Within HSE06, In2P2S6 in Pc is found to have a theoretical band gap of 1.26 eV.